Simulation summary

Q: What does r²SCAN+SOC give for Ti substituting for Rh in L12 TaRh3 [Pm-3m] (1 in 24)?
A: The ΔE_sub is 0.1 eV.

Q: What does SOGGA11 give for Pd_W in bcc W (1 in 32) (remark: doubtful: it includes the strain energy of another functional's geometry)?
A: The ΔE_sub is 1.2 eV.

Q: What does Hartree-Fock give for Hg2Zn2SeTe2S [P1, #1] (remark: doubtful: it includes the strain energy of another functional's geometry)?
A: The ΔH_mix relative to Zn4SeTe2S (Cm) and Hg4SeTe2S (Cm) is 5.100 meV per atom.

Q: What does r2SCAN meta-GGA give for Pt_V^{0} (site 2 of 5) in Pt3V12As [Pmmm, #47] (32-atom cell, from the pure elements)?
A: The formation enthalpy is -0.1 eV.

Task: estimate the r2SCAN meta-GGA result for the Al2GaCa (001) surface [Pnma, #62] (5.6 Å film).
Answer: surface energy σ 0.9 J/m²

Q: What does rVV10 give for InSbTe2 [P21/m, #11] (remark: without LO-TO splitting)?
A: The maximum zone-center phonon frequency (no LO-TO splitting) is 131 cm-1.

Q: What does optB88-vdW give for the In6Au12Pd (0001) surface [R-3, #148] (8.0 Å film) (remark: doubtful: it includes the strain energy of another functional's geometry)?
A: The surface energy σ is 0.6 J/m².

Task: estimate the GGA-PBEsol result for the PtFe2Mn (100) surface [I4/mmm, #139] (7.2 Å film) (remark: not the ground state).
Answer: work function φ 4.4 eV

Q: What does r²SCAN-L give for Hf_Zr in Al3FeZr3Si2 [P-62m, #189] (11.1% Hf)?
A: The electronic DOS in a window of about ±0.4 eV centered on the Fermi energy is 0.636 states/eV per atom.

Task: estimate the vdW-DF-C09 result for the Nb2Mg2O7 (010) surface [C2/m, #12] (8.7 Å film).
Answer: ionization potential 7.0 eV

Q: What does SG4 give for SnSi2O6 [C222] (remark: doubtful: the cell and its end members may not have kept one structure)?
A: The ΔH_mix relative to SiO2 (P6222) and SnO2 (P6222) is 2.872 meV per atom.

Task: estimate the HSE12s result for the SnGe (10-10) surface [P63mc, #186] (7.5 Å film, hydrogen-capped) (remark: doubtful: this k-mesh is coarse for a metal).
Answer: electron affinity χ 3.5 eV

Q: What does r²SCAN+SOC give for the AlCu2Ba (10-10) surface [P63/mmc, #194] (7.4 Å film)?
A: The electronic DOS in a window of about ±0.2 eV centered on the Fermi energy is 0.519 states/eV per atom.

Q: What does PBEsol+DMFT give for a neutral Sb-on-Pd antisite in Pd3NiSb8 [R-3] (24-atom cell)?
A: The largest local d moment surviving at long times in the paramagnet is 0.046 μB and the max. d-shell μ_inst is 0.981 μB.

Q: What does GGA-PBEsol give for the V2BaO6 (010) surface [C2/m, #12] (5.6 Å film)?
A: The electron affinity χ is 4.0 eV.

Q: What does r2SCAN meta-GGA give for HfCrAl4 [Pmma]?
A: The electronic DOS in a window of about ±0.4 eV centered on the Fermi energy is 0.425 states/eV per atom, the spin polarization around the Fermi energy is -28.93 % and the maximum spin magnetic moment on a single atom is 1.863 μB.